Simulation summary

Mg6AuBi2 (space group P-62m, No. 189) was studied in r2SCAN, where its ρλ along the worst axis equals 66.5 ×10⁻¹⁶ Ω m².

Within HSE06, MnIrCl6 (space group C2) is found to have a theoretical lowest direct bandgap of 0.35 eV.

Within r²SCAN+rVV10 shifted to the HSE06 gap, Ge4SiSe6 (space group Cc, No. 9) is found to have a zero-frequency electronic refractive index of 3.07, an optical dielectric constant of 9.42, a n at 589 nm of 3.88, a Δn (long-wavelength limit) of 0.280, a birefringence at 589 nm of 1.005 and a threshold energy for direct absorption of 1 per micrometer of 1.82 eV.

RhCu4Zn (space group C2/m) was studied in r2SCAN, where its plasma energy equals 5.34 eV, its rms Fermi velocity ⟨v_F²⟩^(1/2) equals 6.03 ×10⁵ m/s, its product of resistivity and mean free path equals 11.1 ×10⁻¹⁶ Ω m², its minimum plasma frequency equals 4.85 eV, its maximum plasma frequency equals 6.11 eV and its product of resistivity and electron mean free path along the most favourable axis equals 8.74 ×10⁻¹⁶ Ω m².